{"formula": "the gas-phase reaction RhF3 + SiH4 → RhHF2 + SiH3F", "xc": "transition-state theory on PBE0-D3(BJ)//ωB97M-V", "remark": "not checked against measurements; the reactants first form a complex; oxidative addition wasn't searched; at the collision or kT/h limit", "log10 of the rate per molecule in s⁻¹ at a co-reactant partial pressure of 100 Pa and 400 °C": 6.8}
{"formula": "gas-phase reaction Ir(Me-amd)(CO)2 + NH3 → Ir(NH2)(CO)2 + HMe-amd", "case": "Me-amd: N,N'-dimethylacetamidinato", "xc": "transition-state theory on ωB97M(2)//PBE0-D3(BJ)", "remark": "not checked against measurements; the saddle lies below the separated products; the reactants first form a complex; the barrier from the reactants' complex may be much higher", "log10 of the rate per molecule in s⁻¹ at a co-reactant partial pressure of 100 Pa and 200 °C": -6.1, "log10 of the rate per molecule in s⁻¹ at a co-reactant partial pressure of 100 Pa and 300 °C": -3.5, "log10 of the rate per molecule in s⁻¹ at a co-reactant partial pressure of 100 Pa and 400 °C": -1.7}
{"formula": "gas-phase reaction Zr(NEtMe)4 + NH3 → Zr(NH2)(NEtMe)3 + HNEtMe", "xc": "transition-state theory on ωB97M-V//PBE0-D3(BJ)", "remark": "not checked against measurements; the barrier from the reactants' complex may be much higher", "log10 of the rate per molecule in s⁻¹ at a co-reactant partial pressure of 100 Pa and 200 °C": -0.3, "log10 of the rate per molecule in s⁻¹ at a co-reactant partial pressure of 100 Pa and 300 °C": 0.1, "log10 of the rate per molecule in s⁻¹ at a co-reactant partial pressure of 100 Pa and 400 °C": 0.4}
{"formula": "gas-phase reaction P(OEt)3 + NH3 → P(NH2)(OEt)2 + EtOH", "xc": "transition-state theory on ωB97M-V//PBE0-D3(BJ)", "remark": "not checked against measurements; the barrier from the reactants' complex may be much higher", "log10 of the rate per molecule in s⁻¹ at a co-reactant partial pressure of 100 Pa and 200 °C": -21.2, "log10 of the rate per molecule in s⁻¹ at a co-reactant partial pressure of 100 Pa and 300 °C": -17.2, "log10 of the rate per molecule in s⁻¹ at a co-reactant partial pressure of 100 Pa and 400 °C": -14.3}
{"formula": "gas-phase reaction TaBr5 + H2O → TaBr4(OH) + HBr", "xc": "transition-state theory on ωB97M(2)//PBE0-D3(BJ)", "remark": "not checked against measurements; the barrier from the reactants' complex may be much higher", "log10 of the rate per molecule in s⁻¹ at a co-reactant partial pressure of 100 Pa and 200 °C": 1.0, "log10 of the rate per molecule in s⁻¹ at a co-reactant partial pressure of 100 Pa and 300 °C": 1.3, "log10 of the rate per molecule in s⁻¹ at a co-reactant partial pressure of 100 Pa and 400 °C": 1.5}
{"formula": "gas-phase reaction NiBr2 + NH3 → NiBr(NH2) + HBr", "xc": "transition-state theory on ωB97M(2)//PBE0-D3(BJ)", "remark": "not checked against measurements; the saddle lies below the separated products; the barrier from the reactants' complex may be much higher", "log10 of the rate per molecule in s⁻¹ at a co-reactant partial pressure of 100 Pa and 200 °C": -6.3, "log10 of the rate per molecule in s⁻¹ at a co-reactant partial pressure of 100 Pa and 300 °C": -4.5, "log10 of the rate per molecule in s⁻¹ at a co-reactant partial pressure of 100 Pa and 400 °C": -3.2}
{"formula": "gas-phase reaction HfEt4 + NH3 → HfEt3(NH2) + C2H6", "xc": "transition-state theory on ωB97M-V//PBE0-D3(BJ)", "remark": "not checked against measurements; the barrier from the reactants' complex may be much higher", "log10 of the rate per molecule in s⁻¹ at a co-reactant partial pressure of 100 Pa and 200 °C": -1.4, "log10 of the rate per molecule in s⁻¹ at a co-reactant partial pressure of 100 Pa and 300 °C": -0.8, "log10 of the rate per molecule in s⁻¹ at a co-reactant partial pressure of 100 Pa and 400 °C": -0.4}
{"formula": "gas-phase reaction In(OiPr)3 + H2S → In(OiPr)2(SH) + iPrOH", "xc": "transition-state theory on ωB97M(2)//PBE0-D3(BJ)", "remark": "not checked against measurements; the reactants first form a complex; the barrier from the reactants' complex may be much higher", "log10 of the rate per molecule in s⁻¹ at a co-reactant partial pressure of 100 Pa and 200 °C": 6.4, "log10 of the rate per molecule in s⁻¹ at a co-reactant partial pressure of 100 Pa and 300 °C": 5.6, "log10 of the rate per molecule in s⁻¹ at a co-reactant partial pressure of 100 Pa and 400 °C": 5.1}
{"formula": "gas-phase reaction MoOF4 + SiH4 → Mo(O)HF3 + SiH3F", "xc": "transition-state theory on PBE0-D3(BJ)", "remark": "not checked against measurements", "log10 of the rate per molecule in s⁻¹ at a co-reactant partial pressure of 100 Pa and 200 °C": -6.9, "log10 of the rate per molecule in s⁻¹ at a co-reactant partial pressure of 100 Pa and 300 °C": -5.2, "log10 of the rate per molecule in s⁻¹ at a co-reactant partial pressure of 100 Pa and 400 °C": -3.9}
{"formula": "the gas-phase reaction Ru(thd)2(CO)2 + H2 → RuH(thd)(CO)2 + Hthd", "case": "thd: 2,2,6,6-tetramethyl-3,5-heptanedionato", "xc": "transition-state theory on ωB97M-V//PBE0-D3(BJ)", "remark": "not checked against measurements; oxidative addition wasn't searched", "log10 of the rate per molecule in s⁻¹ at a co-reactant partial pressure of 100 Pa and 200 °C": -12.5, "log10 of the rate per molecule in s⁻¹ at a co-reactant partial pressure of 100 Pa and 300 °C": -9.5, "log10 of the rate per molecule in s⁻¹ at a co-reactant partial pressure of 100 Pa and 400 °C": -7.4}
{"formula": "the gas-phase reaction SiMe(OMe)3 + HF → SiMeF(OMe)2 + MeOH", "xc": "transition-state theory on CCSD(T)//PBE0-D3(BJ)", "remark": "not checked against measurements; the barrier from the reactants' complex may be much higher", "log10 of the rate per molecule in s⁻¹ at a co-reactant partial pressure of 100 Pa and 200 °C": -5.0, "log10 of the rate per molecule in s⁻¹ at a co-reactant partial pressure of 100 Pa and 300 °C": -3.7, "log10 of the rate per molecule in s⁻¹ at a co-reactant partial pressure of 100 Pa and 400 °C": -2.9}
{"formula": "gas-phase reaction Ga(OEt)3 + NH3 → Ga(NH2)(OEt)2 + EtOH", "xc": "transition-state theory on r2SCAN-D4//PBE0-D3(BJ)", "remark": "not checked against measurements; the saddle lies below the separated products; the reactants first form a complex; the barrier from the reactants' complex may be much higher", "log10 of the rate per molecule in s⁻¹ at a co-reactant partial pressure of 100 Pa and 200 °C": 5.7, "log10 of the rate per molecule in s⁻¹ at a co-reactant partial pressure of 100 Pa and 300 °C": 5.1, "log10 of the rate per molecule in s⁻¹ at a co-reactant partial pressure of 100 Pa and 400 °C": 4.8}
{"formula": "gas-phase reaction ZrI4 + HF → ZrFI3 + HI", "xc": "transition-state theory on ωB97M-V//PBE0-D3(BJ)", "remark": "not checked against measurements; the barrier from the reactants' complex may be much higher", "log10 of the rate per molecule in s⁻¹ at a co-reactant partial pressure of 100 Pa and 200 °C": 2.9, "log10 of the rate per molecule in s⁻¹ at a co-reactant partial pressure of 100 Pa and 300 °C": 3.0, "log10 of the rate per molecule in s⁻¹ at a co-reactant partial pressure of 100 Pa and 400 °C": 3.1}
{"formula": "the gas-phase reaction V(NEtMe)4 + H2O → V(NEtMe)3(OH) + HNEtMe", "xc": "transition-state theory on PBE0-D3(BJ)", "remark": "not checked against measurements; the barrier from the reactants' complex may be much higher", "log10 of the rate per molecule in s⁻¹ at a co-reactant partial pressure of 100 Pa and 200 °C": -1.0, "log10 of the rate per molecule in s⁻¹ at a co-reactant partial pressure of 100 Pa and 300 °C": -0.6, "log10 of the rate per molecule in s⁻¹ at a co-reactant partial pressure of 100 Pa and 400 °C": -0.3}
{"formula": "gas-phase reaction Si(nPr)Cl3 + NH3 → Si(nPr)Cl2(NH2) + HCl", "xc": "transition-state theory on ωB97M(2)//PBE0-D3(BJ)", "remark": "not checked against measurements; the barrier from the reactants' complex may be much higher", "log10 of the rate per molecule in s⁻¹ at a co-reactant partial pressure of 100 Pa and 200 °C": -4.4, "log10 of the rate per molecule in s⁻¹ at a co-reactant partial pressure of 100 Pa and 300 °C": -3.3, "log10 of the rate per molecule in s⁻¹ at a co-reactant partial pressure of 100 Pa and 400 °C": -2.5}
{"formula": "the gas-phase reaction SiH3(NiPr2) + H2O → SiH2(NiPr2)(OH) + H2", "xc": "transition-state theory on r2SCAN-D4//PBE0-D3(BJ)", "remark": "not checked against measurements; the barrier from the reactants' complex may be much higher", "log10 of the rate per molecule in s⁻¹ at a co-reactant partial pressure of 100 Pa and 200 °C": -11.5, "log10 of the rate per molecule in s⁻¹ at a co-reactant partial pressure of 100 Pa and 300 °C": -9.2, "log10 of the rate per molecule in s⁻¹ at a co-reactant partial pressure of 100 Pa and 400 °C": -7.6}
{"formula": "gas-phase reaction Hf(NMe2)4 + H2S → Hf(NMe2)3(SH) + HNMe2", "xc": "transition-state theory on CCSD(T)//PBE0-D3(BJ)", "remark": "not checked against measurements; the reactants first form a complex; the barrier from the reactants' complex may be much higher", "log10 of the rate per molecule in s⁻¹ at a co-reactant partial pressure of 100 Pa and 200 °C": 1.8, "log10 of the rate per molecule in s⁻¹ at a co-reactant partial pressure of 100 Pa and 300 °C": 1.8, "log10 of the rate per molecule in s⁻¹ at a co-reactant partial pressure of 100 Pa and 400 °C": 1.9}
{"formula": "the gas-phase reaction Sc(OMe)3 + NH3 → Sc(NH2)(OMe)2 + MeOH", "xc": "transition-state theory on PBE0-D3(BJ)", "remark": "not checked against measurements; the saddle lies below the separated products; the reactants first form a complex; the barrier from the reactants' complex may be much higher", "log10 of the rate per molecule in s⁻¹ at a co-reactant partial pressure of 100 Pa and 200 °C": -0.2, "log10 of the rate per molecule in s⁻¹ at a co-reactant partial pressure of 100 Pa and 300 °C": 1.2, "log10 of the rate per molecule in s⁻¹ at a co-reactant partial pressure of 100 Pa and 400 °C": 2.2}
{"formula": "gas-phase reaction Zr(MeCp)2Me(OMe) + H2O → Zr(MeCp)2Me(OH) + MeOH", "xc": "transition-state theory on r2SCAN-D4//PBE0-D3(BJ)", "remark": "not checked against measurements; the saddle lies below the separated products; the barrier from the reactants' complex may be much higher", "log10 of the rate per molecule in s⁻¹ at a co-reactant partial pressure of 100 Pa and 200 °C": 0.6, "log10 of the rate per molecule in s⁻¹ at a co-reactant partial pressure of 100 Pa and 300 °C": 0.7, "log10 of the rate per molecule in s⁻¹ at a co-reactant partial pressure of 100 Pa and 400 °C": 0.8}
{"formula": "gas-phase reaction VEt4 + NH3 → VEt3(NH2) + C2H6", "xc": "transition-state theory on ωB97M-V//PBE0-D3(BJ)", "remark": "not checked against measurements; the barrier from the reactants' complex may be much higher", "log10 of the rate per molecule in s⁻¹ at a co-reactant partial pressure of 100 Pa and 200 °C": -6.8, "log10 of the rate per molecule in s⁻¹ at a co-reactant partial pressure of 100 Pa and 300 °C": -5.2, "log10 of the rate per molecule in s⁻¹ at a co-reactant partial pressure of 100 Pa and 400 °C": -4.1}
{"formula": "the gas-phase reaction MoO2(tBu-amd)2 + NH3 → MoO2(NH2)(tBu-amd) + HtBu-amd", "case": "tBu-amd: N,N'-di-tert-butylacetamidinato", "xc": "transition-state theory on ωB97M-V//PBE0-D3(BJ)", "remark": "not checked against measurements; the barrier from the reactants' complex may be much higher", "log10 of the rate per molecule in s⁻¹ at a co-reactant partial pressure of 100 Pa and 200 °C": -7.8, "log10 of the rate per molecule in s⁻¹ at a co-reactant partial pressure of 100 Pa and 300 °C": -6.2, "log10 of the rate per molecule in s⁻¹ at a co-reactant partial pressure of 100 Pa and 400 °C": -5.0}
{"formula": "gas-phase reaction GaEt3 + NH3 → GaEt2(NH2) + C2H6", "xc": "transition-state theory on ωB97M-V//PBE0-D3(BJ)", "remark": "not checked against measurements; the barrier from the reactants' complex may be much higher", "log10 of the rate per molecule in s⁻¹ at a co-reactant partial pressure of 100 Pa and 200 °C": -5.3, "log10 of the rate per molecule in s⁻¹ at a co-reactant partial pressure of 100 Pa and 300 °C": -3.9, "log10 of the rate per molecule in s⁻¹ at a co-reactant partial pressure of 100 Pa and 400 °C": -2.9}
{"formula": "gas-phase reaction Ti(OEt)4 + HF → TiF(OEt)3 + EtOH", "xc": "transition-state theory on CCSD(T)//PBE0-D3(BJ)", "remark": "not checked against measurements; the reactants first form a complex; the barrier from the reactants' complex may be much higher", "log10 of the rate per molecule in s⁻¹ at a co-reactant partial pressure of 100 Pa and 200 °C": 4.6, "log10 of the rate per molecule in s⁻¹ at a co-reactant partial pressure of 100 Pa and 300 °C": 4.1, "log10 of the rate per molecule in s⁻¹ at a co-reactant partial pressure of 100 Pa and 400 °C": 3.8}
{"formula": "gas-phase reaction AsH2(tBu) + H2O → AsH(tBu)(OH) + H2", "xc": "transition-state theory on ωB97M(2)//PBE0-D3(BJ)", "remark": "not checked against measurements; the barrier from the reactants' complex may be much higher", "log10 of the rate per molecule in s⁻¹ at a co-reactant partial pressure of 100 Pa and 200 °C": -23.7, "log10 of the rate per molecule in s⁻¹ at a co-reactant partial pressure of 100 Pa and 300 °C": -19.2, "log10 of the rate per molecule in s⁻¹ at a co-reactant partial pressure of 100 Pa and 400 °C": -16.0}